| Compound | System | Method | Remark | Transition level above valence band of monoclinic HfO2 (+2/+1) [eV] | Transition level above valence band of monoclinic HfO2 (+1/0) [eV] |
|---|---|---|---|---|---|
| near-interface V_O, monoclinic HfO₂(001) on amorphous SiO₂ | 0.5 Å into the monoclinic HfO2 from interface 2, at a site bonded to 2 Hf + 1 Si | TASK | one site in one model; includes a wider rearrangement of the stack; the same calculation in HSE06 missed its lab check | 2.77 | 3.41 |